Simulation summary

With PET-OMAD-S (machine-learned potential), we obtain for Mg6HgTe7 (space group R3m) a stiffness matrix element C44 of 8.05 GPa, a Poisson's ratio (Voigt–Reuss–Hill average) of 0.394, a polycrystalline longitudinal sound velocity of 3.455 km/s, a polycrystalline shear wave velocity of 1.446 km/s and an elastic Debye temperature θD of 151.1 K.
With PBEsol+D3(BJ), we obtain for CsCl-type AgLi a stiffness matrix element C44 of 43.00 GPa.